## CrB-type zirconium monosilicide, Ge in dilute solid solution
DFT-r2SCAN results
E<sub>sol</sub>(Ge_Si): -0.96 eV
solution energy of Ge on the Si site at saturation: 0.08 eV
misfit volume of substitutional germanium on the silicon sublattice: 2.0 Å³
binding energy between a vacancy and substitutional germanium on the silicon site: 0.25 eV

## C40 titanium disilicide, Ge in dilute solid solution
DFT-r2SCAN results
E<sub>sol</sub>(Ge_Si): 0.31 eV
solution energy of Ge on the Si site at saturation: 0.31 eV
misfit volume of substitutional germanium on the silicon sublattice: 2.7 Å³